Calculated properties

- ZrIr<sub>2</sub>Li intermetallic [#123]: hybrid DFT (HSE06) bulk modulus 185 GPa
- Pt<sub>3</sub>Cu<sub>2</sub> intermetallic [#164]: hybrid DFT (HSE06) bulk modulus 215 GPa